Calculated properties

At the LDA level, tetragonal ZrPdPtSi2 (#119) shows a reflectance at 589 nm of 51.24 %, a refractive index at 589 nm of 2.994, an extinction coefficient at 589 nm of 2.934, a refractive index at 193 nm of 1.710 and an extinction coefficient at 193 nm of 2.225.

At the GGA-PBEsol level, orthorhombic Cu2GeTeSe2 (#36) shows a reflectance at 589 nm of 37.98 %, a refractive index at 589 nm of 3.365, an extinction coefficient at 589 nm of 1.628, a refractive index at 193 nm of 2.004 and an extinction coefficient at 193 nm of 2.115.